First-principles data

compound & space group & functional & remark & formation enthalpy [eV atom⁻¹] \\
\hline
C15 Ir₂Ca & - & vdW-DF-cx & - & -0.4 \\
cubic Ir₄GdMg & F4̄3m & DFT (PBEsol) & - & -0.5 \\
orthorhombic Ti₂ZrBa₃O₉ & Cmmm & DFT (PBE) & - & -3.2 \\
orthorhombic HfVSi₂ & Pmmm & SCAN & - & -0.3 \\
LuScSi2O7 & C2 & DFT (PBEsol) & - & -3.3 \\
rhombohedral InCdHg₄Sr₂ & R3̄m & DFT (PBE) & - & -0.4 \\
rhombohedral Y₄Se₃ & R3̄m & DFT (PBEsol) & - & -1.6 \\
trigonal Zn₄SSe₂Te & P3m1 & DFT (PBEsol) & - & -0.6 \\
trigonal Cu₂SbI & P3m1 & PBE+D4 & - & 0.0 \\
monoclinic SnMo₂TiS₈ & C2/m & BLYP & doubtful: it includes the strain energy of another functional's geometry & -0.7 \\
HgSnF6 & P4/mmm & DFT-LDA & - & -2.0 \\
trigonal ZnAg₂SiS₄ & P3̄m1 & PBE+D3(BJ) & - & -0.3 \\
monoclinic HfZrO₄ (HZO) & P2₁ & DFT (PBEsol) & - & -3.6 \\
orthorhombic Ni₂PdPt₃Fe₂ & Pmm2 & MACE-MPA-0 (machine-learned potential) & - & -0.2 \\
Sc4GaN5 & I4/mmm & SevenNet-l3i5 (machine-learned potential) & - & -1.6 \\
monoclinic In₂GeSiO₇ & Cm & DFT (PBE) & doubtful: it includes the strain energy of another functional's geometry & -1.9 \\